First-principles data

With DFT-HSE06, we obtain for tetragonal K2TeBr4I2 in I4/m, No. 87 an elastic stiffness constant C13 of 7.12 GPa, an elastic stiffness constant C33 of 17.31 GPa, an elastic stiffness constant C44 of 5.35 GPa, a ν_VRH of 0.282, a speed of sound (longitudinal, polycrystalline) of 1.885 km/s and a transverse acoustic velocity v_T in polycrystalline form of 1.038 km/s.